[SevenNet-0 (machine-learned potential)] tetragonal C2 Si1 Ta2 Ti1 [#107], neutral Ti vacancy, 30-atom supercell, elemental reference states (remark: doubtful: it relaxed to a cell whose proportions differ from the given one's by over 8%): E_f = 5.8 eV
[LDA] orthorhombic Ga3 In4 Sb7 [#44], neutral Sb vacancy (site 7 of 7), 28-atom supercell, elemental reference states (remark: doubtful: it includes the strain energy of another functional's geometry): E_f = 2.5 eV
[HSE06+D3(BJ)] rhombohedral Cl1 H1 O1 Th1 [#166], neutral O vacancy, 32-atom supercell, elemental reference states (remark: doubtful: it includes the strain energy of another functional's geometry): E_f = 6.3 eV
[HSE06] monoclinic Bi1 Na2 Sb1 Te4 [#10], neutral Te vacancy (next to 2 Bi, 3 Na and 1 Sb), 32-atom supercell, elemental reference states (remark: doubtful: it includes the strain energy of another functional's geometry): E_f = 1.9 eV
[PBEsol] monoclinic As4 Ca1 Y2 Zr1 [#10], neutral Ca vacancy, 32-atom supercell, elemental reference states: E_f = 4.7 eV
[HSE06] monoclinic Al5 In1 N5 P1 [#8], neutral interstitial Li atom, 36-atom supercell, elemental reference states (remark: doubtful: it includes the strain energy of another functional's geometry): E_f = 1.7 eV
[PBEsol] Cd3S2Se [Immm], neutral H interstitial, 30-atom cell, from the pure elements: E_f = 0.5 eV
[r²SCAN] orthorhombic Sb1 Zr1 [#63], neutral interstitial H atom, supercell size: 36 atoms, chemical potential limit: Sb-rich: E_f = -1.0 eV